DFT results

According to DFT-r2SCAN, the (123) tetragonal AgCdAuGeTe₄ surface (I4̄) has a surface energy of 0.30 J/m^2. At the DFT-r2SCAN level, orthorhombic RhSnSbO₆ (Cmmm) shows a heat of formation of -1.48 eV per atom. At the r²SCAN, intrinsic part, bands filled at 300 K level, hexagonal Hf₂BiS (P6₃/mmc) shows a spin Hall conductivity (r2SCAN) of -321 ħ/e S/cm and a SHC for spin along the spin-current direction (r2SCAN) of 130 ħ/e S/cm. According to DFT-HSE06, Mg2HgTe3 (P61) has a calculated lowest direct bandgap of 2.03 eV. At the Boltzmann equation in the hybrid HSE06 level, monoclinic PbCu₂O₂ (C2/c) (temperature: 300) shows an average lattice thermal conductivity at 300 K from the Boltzmann transport equation (HSE06) of 3.46 W m-1 K-1, a LTC in the most thermally resistive direction at 300 K from the phonon Boltzmann equation at the HSE06 level of 2.80 W m-1 K-1, a ratio of maximum to minimum directional lattice thermal conductivity at 300 K from the Boltzmann transport equation with HSE06 of 1.56, a mean fractional phonon linewidth ⟨Γ/ω⟩ at T = 300 K from HSE06 of 2.1 % and a relative coherence contribution to the lattice thermal conductivity at 300 K (HSE06) of 5.00 %. At the r²SCAN+rVV10 level, hexagonal antiperovskite Ba₃SbN shows a net magnetic moment μ of 0.00 μB/atom. According to DFT-r2SCAN, monoclinic LaCI (C2/m) has a heat of formation of -1.10 eV per atom. According to DFT-r2SCAN, monoclinic Ca₂Zr₇O₁₆ (Cm) has a calculated lowest direct bandgap of 4.51 eV. At the DFT-r2SCAN level, cubic Ti₃Cu (Pm3̄n) shows a density of 5.58 g/cm3, an energy above the lowest-energy combination of other phases of 37 meV per atom, an atomization energy per atom of 4.54 eV per atom and a DOS at the Fermi level of 1.10 per eV per atom. At the the Bethe-Salpeter equation (on r²SCAN's bands) level, CaFe2O4-type strontium yttrium oxide shows a lowest singlet exciton binding energy from the Bethe–Salpeter equation of 0.548 eV, a ΔE_ST of 37.6 meV, an E(first non-dark singlet) − E(S_1) of 299 meV and an energy offset ΔE of the lowest optically bright exciton from the lowest singlet state of 542 meV. According to phonons alone in PBEsol, at 300 K, ScHfB4 (C2/m) has an electronic mean free path ℓ at T = 300 K of 18.2 nm. At the DFT-r2SCAN level, cubic K₃In₃Ge₁₂Si₈ (Pm3̄n) shows a density of 4.15 g/cm3, an energy above the lowest-energy combination of other phases of 20 meV per atom and an atomization energy per atom of 3.70 eV per atom.